First-principles data

formula & case & method & remark & Fermi contact hyperfine coupling a$_{iso}$ of ¹⁷O [MHz] & axial component of the ¹⁷O hyperfine tensor, (A∥ − A$_{iso}$)/2 [MHz] & ¹⁷O nuclear quadrupole coupling e²Qq/h [MHz] & electric field gradient asymmetry parameter & local spin population from Voronoi analysis [electrons] & atomic s spin population ρ$_s$ (PAW sphere) [electrons] \\
\hline
zircon (ZrSiO$_4$) & fluorine–hydrogen defect pair (F$_{\mathrm{O}}$–H$_{\mathrm{i}}$), charge +1, spin 1/2, about C1 symmetry, nucleus: O with 1 Si at 1.61 Å and 2 Zr at 2.12 to 2.20 Å, 2.12 Å from the atom with the most spin & HSE & this charge is never the stable one & 6.53 & -3.07 & 2.91 & 0.88 & 0.049 & -0.001 \\